Computed values

r2SCAN gives palladium replacing germanium in Fe3Ge in Pm-3m (substitution level 1/8) (remark: doubtful: the k-mesh, or the interpolation on it, may be too coarse) a total spin moment m_s of the cell of 60.85 Bohr magnetons.
r2SCAN-L gives a 2D form of Pt4S3Se5 in Pm (2 monolayers) a calculated band gap of 0.74 eV.
PBEsol gives a neutral Ag vacancy (site 4 of 4) in CoAg4Al3 in R3m (32-atom cell, from the pure elements) a formation enthalpy of 0.93 eV.
HISS gives a 2D form of SnAu2F8 in P-1 (1 ML) a conduction band minimum below the vacuum level of 6.88 eV.